beta-gallium oxide (space group C2/m), Hg replacing Ga (Hg_Ga), charge 0, spin 1/2, on the Ga site with 6 O at a mean 2.00 Å, about C1 symmetry, nucleus: O with 2 Ga at 1.84 to 1.95 Å and 1 Hg at 2.14 Å, 2.14 Å from the atom with the most spin
functional: hybrid DFT (HSE06)
atomic p spin population ρ_p (PAW sphere): 0.205 electrons

bare Ir(111), ordered monolayer of the phosphonic acid C12H24F3O3P (R-PO(OH)2 → RPO3H* + ½ H2, R = 12,12,12-trifluorododecyl)
functional: BEEF-vdW on rev-vdW-DF2 geometries
remark: not checked against measurements; a thicker slab probably binds a little more strongly; a small difference, which magnifies errors
differential reaction energy per molecule from 3.14 to 3.93 molecules/nm² (negative = favorable): -1.3 eV
differential reaction energy per molecule from 3.93 to 4.49 molecules/nm² (negative = favorable): -1.5 eV

tetragonal hafnium silicate (space group I4_1/amd), Mn replacing Hf (Mn_Hf), charge +2, spin 5/2, about Cs symmetry, nucleus: Si with 4 O at 1.60 to 1.64 Å, 3.51 Å from the atom with the most spin
functional: DD-PBE0 on HSE06 geometries
remark: the isotropic part lacks core polarization
Fermi-contact hyperfine coupling a for silicon-29: 9.50 MHz
silicon-29 dipolar hyperfine coupling constant (A∥ − A_iso)/2: 0.35 MHz

amorphous 3:1:2 indium-gallium-zinc oxide, H atom (of a hydroxyl; nearest O at 1.007 and 1.66 Å; its O has Ga at 1.92 Å (which has 4 O), Zn at 2.21 Å (3 O), In at 2.23 Å (6 O)) at interstitial H (charge -1; as a hydroxyl; nearest metals Ga at 2.3 Å, Zn at 2.6 Å, In at 2.7 Å, Ga at 2.8 Å and In at 2.8 Å)
functional: HSE06 on r²SCAN geometries
remark: such values missed their lab check, which had only other elements; a learned potential made the glass; it may ionize in a larger cell; metals trap two of the electrons, and in HSE06 such forms are almost never as stable as charge +1
C_Q(²H): 0.180 MHz
η (EFG): 0.05

SiHCl3 adsorbed on Si-terminated IrSi(011) (axes b < a < c) precovered with 3.8 PF3 per nm², in-plane cell area 1.57 nm²
functional: optB88-vdW//rev-vdW-DF2
remark: the same calculation in rev-vdW-DF2 missed its lab check on clean surfaces
adsorption energy E_ads (negative = bound): -0.50 eV
change in E_ads with respect to the pristine surface (positive = less strongly bound): 0.04 eV

gaseous BH3(NMe3), name: trihydrido(trimethylamine)boron
functional: binary-encounter-Bethe (BEB) theory on G0W0 levels//ωB97X-D3(BJ)
remark: not checked against measurements
peak position of the electron-impact ionization cross section: 72 eV

amorphous indium-gallium oxide (2:1 In:Ga), O atom (bonded to 1 In and 2 Ga; 3.73 Å from the defect) at interstitial H (charge +1; as a hydroxyl; nearest metals In at 2.3 Å, In at 2.6 Å, In at 2.7 Å, In at 2.7 Å and Ga at 3.0 Å)
functional: DFT (r2SCAN)
remark: such values missed their lab check; a learned potential made the glass
C_Q(¹⁷O): 5.18 MHz
η (EFG): 0.53

cubic ruthenium aluminide (space group Pm-3m), random substitution of aluminum by silicon, concentration 12% on the aluminum sublattice, 6.1 per 100 sites overall
functional: DFT (PBEsol)
crystallographic density D_x: 8.14 g/cm3
volume dilatation referred to a perfect lattice of as many sites (uncertain by no less than 0.5 percentage points): -0.9 %

rhombohedral bismuth telluride (space group R-3m), Ti replacing Bi (Ti_Bi)
functional: DD-RSH-CAM
remark: a charge may not be stable; this method missed its lab check
most positive stable charge: 0.00 e
q_min (lowest stable charge state): -1 e

hexagonal molybdenum disulfide (space group P6_3/mmc), 2H polytype, pure shear stress on the (0001) plane in the [2-1-10] direction
functional: r²SCAN+rVV10
normal strain ε_n across the shear plane at γ = 1.4%: 0.0 %
normal strain ε_n across the shear plane at γ = 3.5%: 0.2 %
normal strain ε_n across the shear plane at γ = 5.2%: 0.5 %
normal strain ε_n across the shear plane at γ = 6.1%: 0.7 %
normal strain ε_n across the shear plane at γ = 7%: 0.9 %
normal strain ε_n across the shear plane at γ = 7.9%: 1.0 %

amorphous indium-zinc oxide (1:1 In:Zn), O atom (neighbours Zn at 1.95 Å (which has 4 O), In at 2.07 Å (5 O), In at 2.14 Å (6 O), In at 2.25 Å (5 O); 2.55 Å from the defect) at an O vacancy (charge 0; the missing O was bonded to 3 In and 1 Zn; nearest metals Zn at 1.6 Å, In at 2.0 Å, In at 2.0 Å, In at 2.9 Å and In at 3.1 Å), spectral broadening 1 eV, measured ZnO peak used as the energy calibration standard
functional: LAK with a full core hole on r²SCAN geometries
remark: not checked against measurements; a learned potential made the glass
O K-edge σ_abs at peak 1 of 5: 0.85 Mb
cross section at the 2nd of 5 maxima in the O K-edge NEXAFS: 1.05 Mb
O K-edge absorption cross section at the 3rd of 5 peaks: 0.51 Mb
O K-edge NEXAFS peak height (absolute cross section, 4th of 5 peaks): 0.48 Mb
O K-edge NEXAFS peak height (absolute cross section, 5th of 5 peaks): 0.41 Mb

alpha-alumina, Hf-N pair (Hf_Al–N_O), charge +1, spin 1/2, about C1 symmetry, nucleus: Al with 5 O at 1.86 to 2.00 Å and 1 N at 1.91 Å, 1.91 Å from the atom with the most spin
functional: PBEsol on HSE06 geometries
²⁷Al C_Q: -5.26 MHz
spin density integrated over the atom's Voronoi cell: 0.001 electrons

oxidative addition reaction PtCl2(CO) + HBr → PtHBrCl2(CO) in the gas phase
functional: PBE0-D3(BJ)//ωB97X-D3(BJ)
remark: the same calculation in ωB97M-V missed its lab check on activation energies
ΔH‡(298 K) relative to separated reactants on the singlet surface: -14.9 kJ mol⁻¹

(2×1)-reconstructed Si(100) surface with each dimer atom capped by one H, surface Si atom (bonded to 3 Si, and to V of the adsorbate; 0.1 Å above the adsorbate-free surface's top heavy atom) beside the adsorbed product of the step Si-H* + V(NMe2)4 → Si-V(NMe2)3* + HNMe2, surface concentration Γ = 0.85 nm⁻²
functional: HSE06 ΔSCF on r²SCAN+rVV10 geometries
remark: its lab check passed, but had no case like this; the product may have lower forms
Si 2p3/2 core-level binding energy (CLBE, from the surface's pre-adsorption vacuum level, aligned to one measured peak): 103.57 eV
E_B(Si 2p3/2) − E_B(substrate Si 2p3/2): -0.35 eV

reaction AlI3* → AlI2* + I* on Al-terminated θ-CuAl2(001) precovered with 15.7 Al per nm², in-plane cell area 1.46 nm²
functional: optB88-vdW//rev-vdW-DF2
remark: the same calculation in rev-vdW-DF2 missed its lab check on clean surfaces' barriers
transition-state energy referenced to the vapour-phase reactant: -1.86 eV

gas-phase conversion of SiH2Cl2 to SiHCl2SCH3 via protonolysis by CH3SH with release of H2
functional: ωB97X-D3(BJ)
internuclear separation of the reacting Si–H bond in the first reactant: 1.47 Å
Si–H Mayer bond order in the first reactant (reacting bond): 0.94
Si Hirshfeld charge (first reactant): 0.35 e
separation between the H and S atoms of the second reactant's reacting bond: 1.34 Å
second-reactant Mayer bond order for the H–S bond that undergoes reaction: 0.98

rock-salt phase of AlN containing 18.8 at.% Be (cation basis) with a compensating N-site vacancy fraction of 6.25%, zero external stress, random alloy modelled by one Al39Be9N45 SQS
functional: DFT (r2SCAN)
remark: not checked against measurements
cell length a: 4.029 Å

Pb-doped Sr5Ti4O13 (Ruddlesden-Popper phase, 2 Sr replaced per 2 formula units), space group P-1, lowest-energy configuration sampled, fully relaxed at zero pressure
functional: HSE06 on r²SCAN+rVV10 geometries
remark: not checked against measurements
computed E_gap: 2.8 eV

wurtzite BeO (space group P63mc), F on O's site next to F on O's site, charge 0, atom: F with 3 Be at 1.53 to 1.85 Å, part of the defect
functional: HSE06 ΔSCF on r²SCAN geometries
remark: such values missed their lab check, which had only other elements
F 1s core-level binding energy shift relative to substitutional F on the O site in charge state +1: -2.39 eV

gaseous Ti(MeCp)H3, name: trihydrido(methylcyclopentadienyl)titanium
functional: G0W0@ωB97X-D3(BJ)//ωB97X-D3(BJ)
remark: not checked against measurements
electron binding energy of occupied level 7, numbered downward from the highest with degenerate levels taken together: 14.0 eV
electron binding energy of occupied level 8, numbered downward from the highest with degenerate levels taken together: 14.3 eV
electron binding energy of occupied level 9, numbered downward from the highest with degenerate levels taken together: 15.0 eV
electron binding energy of occupied level 10, numbered downward from the highest with degenerate levels taken together: 15.1 eV
electron binding energy of occupied level 11, numbered downward from the highest with degenerate levels taken together: 17.3 eV
electron binding energy of occupied level 12, numbered downward from the highest with degenerate levels taken together: 18.2 eV

the reaction Mo(CH2CHCH2)Cp(CO)2* → MoCp(CO)2* + CH2CHCH2* on Mo(321) precovered with 10.8 H per nm², 1.67 nm² cell
functional: harmonic transition-state theory on rev-vdW-DF2
remark: this method missed its lab check on clean surfaces' barriers; may be too fast, as any rise to the separated fragments isn't counted
log10 of the unblocked reaction probability per gas-surface encounter at 300 °C (no blocking by the layer): 0.0

Si dangling bond (backed by three C) with added NH2 near the interface of SiO2 on the polar faces of 4H-SiC (model 3), 0.7 Å deep in 4H-SiC, interface 1, Si-face (0001) 4H-SiC/SiO2
functional: hybrid DFT (HSE06)
remark: one site in one model; its depth differs with its charge
net magnetic moment (spin only) in charge state 0: 0.00 μ_B

borosilicate glass (BSG) with 4 B atoms per 15 Si atoms (Si30B8O72 cell), reaction Si-O + NH3 → Si-NH2 + H-O of one molecule with one Si-O bond, at the top of the reaction barrier for one typical 1.61 Å bond, first shell of attacked Si: 4 O, of departing O: 2 Si, starting angle at O 148°
functional: r²SCAN+rVV10
remark: the glass is a bond-switching model
Bader charge on the attacked Si atom: 3.23 e
Bader charge on the leaving O atom: -1.53 e
Bader charge of the nitrogen from the molecule: -1.53 e
net atomic charge of the transferred H from Bader analysis: 0.57 e

gas-phase dissociative ionization e⁻ + Ti(OMe)3(OSiMe3) → Ti(OMe)3 + OSiMe3⁺ (rearranged) + 2 e⁻
functional: B2GP-PLYP-D3(BJ)//ωB97X-D3(BJ)
remark: not checked against measurements
thermochemical threshold E_th(0 K): 10.93 eV